formula; symmetry; functional; theoretical Eg (with SOC) [eV]
La2Ag3AuAl4; P-4m2; DFT-r2SCAN; 0.00
Sc2Hf3Co2; C2/m; DFT-r2SCAN; 0.00